Within r²SCAN on HSE06 geometries, Ge on Al's site next to a vacancy of N in wurtzite AlN in P63mc (charge +1, spin 1/2, about Cs symmetry, nucleus: N with 4 Al at 1.86 to 1.92 Å, 4.36 Å from the atom with the most spin, mean of 2 alike) (remark: in a test radical the isotropic part was over 25% off the all-electron value) is found to have an isotropic ¹⁴N hyperfine coupling a of 9.82 MHz and an axial ¹⁴N hyperfine coupling b (A∥ = a + 2b) of 1.30 MHz.
The carbon–nitrogen complex (C_N–N_O) in Si2N2O (disilicon dinitride oxide) in No. 36 (charge -1, spin 1/2, about C1 symmetry, nucleus: N with 2 Si at 1.62 Å, part of the defect, 2.76 Å from the atom with the most spin) was studied in r²SCAN on HSE06 geometries (remark: in a test radical the isotropic part was over 25% off the all-electron value), where its isotropic ¹⁴N hyperfine coupling a equals 32.5 MHz and its axial ¹⁴N hyperfine coupling b (A∥ = a + 2b) equals 5.09 MHz.
Within DD-PBE0 on HSE06 geometries, the beryllium–vacancy complex (Be_Ga–V_N) in wurtzite gallium nitride in No. 186 (charge +1, spin 1/2, about C3v symmetry, nucleus: N with 1 Be at 1.71 Å and 3 Ga at 1.94 to 1.97 Å, 3.3 Å from the atom with the most spin, mean of 3 alike) (remark: this charge is never the stable one) is found to have an isotropic ¹⁴N hyperfine coupling a of 1.50 MHz, an axial ¹⁴N hyperfine coupling b (A∥ = a + 2b) of 0.35 MHz, a quadrupole coupling eQVzz/h of ¹⁴N of -0.83 MHz and a net spin on the atom (in its Voronoi cell) of 0.007 electrons.
Al on B's site next to Be on B's site in h-BN in P63/mmc (at the measured lattice, charge 0, spin 1/2, about C1 symmetry, nucleus: N with 2 B at 1.42 Å and 1 Al at 1.77 Å, 2.7 Å from the atom with the most spin) was studied in hybrid DFT (HSE06), where its isotropic ¹⁴N hyperfine coupling a equals 6.97 MHz, its axial ¹⁴N hyperfine coupling b (A∥ = a + 2b) equals 3.18 MHz, its quadrupole coupling eQVzz/h of ¹⁴N equals -1.64 MHz, its field-gradient asymmetry η equals 0.11, its net spin on the atom (in its Voronoi cell) equals 0.052 electrons and its net s spin on the atom (in its PAW sphere) equals 0.003 electrons.
The nitrogen–vacancy complex (N_O–V_Al) in θ-aluminum oxide (charge 0, spin 1, on the Al site with 4 O at a mean 1.77 Å and the O site with 3 Al at a mean 1.83 Å, about Cs symmetry, nucleus: N with 1 O at 1.27 Å and 1 Al at 2.30 Å, part of the defect and with the most spin) was studied in PBEsol on HSE06 geometries, where its isotropic ¹⁴N hyperfine coupling a equals 25.3 MHz, its axial ¹⁴N hyperfine coupling b (A∥ = a + 2b) equals -18.8 MHz, its quadrupole coupling eQVzz/h of ¹⁴N equals 2.46 MHz and its net spin on the atom (in its Voronoi cell) equals 1.303 electrons.
La on Zr's site next to N on O's site in HfZrO4 in Pc (polar orthorhombic phase, Hf and Zr in alternate (001) planes, charge +1, spin 1/2, on the O site with 2 Hf and 2 Zr at a mean 2.19 Å, about C1 symmetry, nucleus: N with 1 O at 1.35 Å, 1 Hf at 2.14 Å, 1 Zr at 2.17 Å and 1 La at 2.67 Å, part of the defect and with the most spin) was studied in r²SCAN on HSE06 geometries (remark: in a test radical the isotropic part was over 25% off the all-electron value), where its isotropic ¹⁴N hyperfine coupling a equals 44.4 MHz and its axial ¹⁴N hyperfine coupling b (A∥ = a + 2b) equals 35.7 MHz.
Within PBEsol on HSE06 geometries, the nitrogen–nitrogen complex (N_O–N_O) in monoclinic zirconium dioxide (charge +2, spin 1, on the O site with 3 Zr at a mean 2.09 Å and the O site with 3 Zr at a mean 2.09 Å, about C1 symmetry, nucleus: N with 1 N at 1.26 Å and 2 Zr at 2.23 to 2.28 Å, part of the defect and with the most spin) (remark: the ground state is unsure) is found to have an isotropic ¹⁴N hyperfine coupling a of 7.54 MHz, an axial ¹⁴N hyperfine coupling b (A∥ = a + 2b) of -9.90 MHz and a net spin on the atom (in its Voronoi cell) of 0.772 electrons.
Within PBEsol on HSE06 geometries, Al on Si's site next to Mg on Si's site in beta-Si3N4 in P63/m (charge 0, spin 1/2, about C1 symmetry, nucleus: N with 2 Si at 1.73 Å and 1 Mg at 2.05 Å, with the most spin) is found to have an isotropic ¹⁴N hyperfine coupling a of 8.35 MHz, an axial ¹⁴N hyperfine coupling b (A∥ = a + 2b) of 17.3 MHz, a quadrupole coupling eQVzz/h of ¹⁴N of 1.44 MHz and a net spin on the atom (in its Voronoi cell) of 0.371 electrons.
The calcium–nitrogen complex (Ca_Y–N_O) in cubic yttria (charge +2, spin 1, on the Y site with 6 O at a mean 2.28 Å, about C1 symmetry, nucleus: N with 1 O at 1.26 Å, 1 Ca at 2.45 Å and 2 Y at 2.67 to 2.70 Å, part of the defect and with the most spin) was studied in r²SCAN on HSE06 geometries (remark: in a test radical the isotropic part was over 25% off the all-electron value), where its isotropic ¹⁴N hyperfine coupling a equals 36.3 MHz and its axial ¹⁴N hyperfine coupling b (A∥ = a + 2b) equals -18.3 MHz.